First-principles data

Within r2SCAN, gadolinium orthoaluminate perovskite is found to have an E_f of -3.59 eV/atom. In experiments on it, the formation enthalpy is -1785 kJ/mol (perovskite, 298 K).

Mg4ZnSe5 (space group R3m) was studied in r2SCAN, where its E_f equals -1.34 eV/atom.

Ca6TiO8 (space group Fm-3m) was studied in r²SCAN+rVV10, where its E_f equals -3.34 eV/atom.

Within r2SCAN, Cu2CdSnSe3S (space group Cm) is found to have an E_f of -0.47 eV/atom.

Within r²SCAN+rVV10, Sc2AgTl (space group Fm-3m) is found to have an E_f of -0.35 eV/atom.

MnFeGa (space group P3m1) was studied in r2SCAN, where its E_f equals -0.15 eV/atom.

TiVPbC (space group P-3m1) was studied in PBEsol, where its E_f equals -0.45 eV/atom.

PbDy2Te4 (space group P2/m) was studied in HSE06, where its E_f equals -1.29 eV/atom.

Within r²SCAN+rVV10, LiSr2AlGe2 (space group Ibam) is found to have an E_f of -0.65 eV/atom.

Within r2SCAN, GaZr4N3 (space group P63/mmc) is found to have an E_f of -1.61 eV/atom.

Within r²SCAN+rVV10, TbMoO4Cl (space group C2/m) is found to have an E_f of -2.78 eV/atom.

Within r2SCAN, Al3Ge (space group Pm-3m) is found to have an E_f of 0.17 eV/atom.

Dy5Ru2Te2 (space group Cmcm) was studied in r2SCAN, where its E_f equals -0.90 eV/atom.

Within r2SCAN, Ti4CN (space group Imma) is found to have an E_f of -1.08 eV/atom.

W2P3 (space group C2/m) was studied in r2SCAN, where its E_f equals -0.40 eV/atom.

Within HSE06+D3, SmAlH6 (space group R-3m) is found to have an E_f of -0.39 eV/atom.